Simulation summary

crystal; symmetry; system; theory; calculated bandgap energy [eV]
(110)-oriented PdNi3B2 surface; No. 42; film thickness 7.5 Å; SCAN+rVV10; 0.0